DFT results

Mn2HfTeO8 (#65), opposite spins on successive (001) layers; DFT (PBEsol); largest on-site spin moment 3.424 μ_B
GeBrF3 (Cmc21), at 3 GPa; DFT-LDA (remark: doubtful); direction-averaged hole mass mh (harmonic mean) 1.538 m_0
FeIr8 (#139); PBEsol+DMFT; highest long-lived on-site d-electron moment in the paramagnetic (PM) phase 1.012 μ_B; instantaneous d-shell moment (maximum over sites) 2.123 μ_B; quasiparticle mass enhancement 1.318
Co3Ni3Pt2 (R3m); BEEF-vdW; calculated bandgap energy 0.00 eV
In3Al2B3P8 (#16), (010) plane strained biaxially by +1%; DFT (PBEsol); volume 18.5 Å³ per atom
lithium orthomolybdate (Li2MoO4) (#227); MGGAC; CBM effective mass 2.39 m_0
Na2ScAsSe2S2 (P2/m); PET-MAD-S 1.6 (machine-learned potential); ΔHf -1.25 eV/atom
Fe5Ge2 (#72), (001) plane strained biaxially by +1%; HSE06 hybrid DFT; net magnetization 1.95 μB per atom
WSnO4 (P213); AM05; CBM effective mass 4.01 m_0
PbLa2O4 (#227); MACE-MPA-0 (machine-learned potential); K0 71 GPa
BaLa2SnO6 (#148); HSE06 hybrid DFT; calculated minimum direct band gap 5.672 eV; direction-averaged hole mass mh (harmonic mean) 1.049 m_0
MnIrO4 (#10), +2% biaxial strain parallel to (100), zero out-of-plane strain; rVV10; electronic DOS in a window of about ±0.2 eV centered on the Fermi energy 0.468 states/eV per atom; spin polarisation near the Fermi level 47.26 %; largest on-site spin moment 2.685 μ_B; strain energy 9.977 meV per atom; mean in-plane stress σ∥ (positive = tensile) 6.689 GPa
Au8Mg3 (#12); DFT (PBEsol) (remark: without LO-TO splitting); top zone-centre optical mode 268 cm-1
B8AsP3Sb4 (#5); r2SCAN meta-GGA; ρ 5.190 g/cm^3; average distance from each atom to its closest neighbor 2.052 Å; a 6.976 Å; lattice parameter b 9.744 Å; c-axis lattice parameter 6.980 Å; β (conventional cell) 90.00 deg
Fe2Al3Si (#227); HSE06 hybrid DFT; calculated bandgap energy 0.00 eV
MoReS2Te2 (#8); optB88-vdW (remark: doubtful: it includes the strain energy of another functional's geometry); ΔHf -0.37 eV/atom
Ta4CrMo (Amm2); MACE-MPA-0 (machine-learned potential); min. optical phonon freq. at Γ (imag. as negative) 103.0 cm-1
ScFeSi (Pnma); r2SCAN meta-GGA; volume 14.5 Å³ per atom
Mn4CuAl5 (#123); PET-OMat-S (machine-learned potential); volume 13.3 Å³ per atom
MnHfSb2 (P-3m1); PET-OMat-S (machine-learned potential); volume 22.3 Å³ per atom
TiAuGa (P-6m2); AM05; electronic DOS in a window of about ±0.4 eV centered on the Fermi energy 0.732 states/eV per atom
FeTe3 (P21/m); rev-vdW-DF2; volume 24.7 Å³ per atom
ScCa2TaO6 (#225); DD-r2SCANH; calculated minimum direct band gap 5.529 eV
CuPTe3 (P42/mnm), -2.25% biaxial strain in the (001) plane; HSE06 hybrid DFT; electronic DOS in a window of about ±0.4 eV centered on the Fermi energy 0.293 states/eV per atom
C10H4Br2N4S4 (#14), external pressure of 1 GPa; HSE06+D3(BJ); calculated bandgap energy 1.96 eV
CrFe (#51); DFT (PBEsol); electronic DOS in a window of about ±0.2 eV centered on the Fermi energy 1.612 states/eV per atom; avg. Fermi velocity vF 2.267 10⁵ m/s; spin polarisation near the Fermi level -3.67 %; largest on-site spin moment 0.202 μ_B
NaTlMnH6 (F-43m); WC (remark: not the ground state); min. optical phonon freq. at Γ (imag. as negative) -197.7 cm-1
WFeIr6 (P4/mmm); DFT (PBEsol); net magnetization 0.00 μB per atom
cadmium tin diphosphide (CdSnP2) (#38); r2SCAN meta-GGA; volume 25.8 Å³ per atom
Li2SnS2Se (Cmc21); BEEF-vdW; volume 23.9 Å³ per atom
SrRu2Ga2 (#139); r2SCAN meta-GGA; volume 19.2 Å³ per atom
MgHfCo2 (#225); r2SCAN meta-GGA; ρ 9.515 g/cm^3; average distance from each atom to its closest neighbor 2.629 Å; a 6.072 Å; mean bond length between the Hf site and its 8 nearest neighbours 2.629 Å